Simulation summary

CoCu2Ni [P3m1, no. 156]; N12; net spin moment: 0.5 μ_B/atom
AlCo2Cu2 [I4/mmm, no. 139]; BEEF-vdW; net spin moment: 0.3 μ_B/atom
CoNiRu(100) [I4mm, no. 107], 10.2-Å-thick slab; r²SCAN; net spin moment: 1.2 μ_B/atom
Cs2NaMnH6 [P-3m1], (11-20) surface, 9.3 Å film; GGA-PBEsol; net spin moment: 0.2 μ_B/atom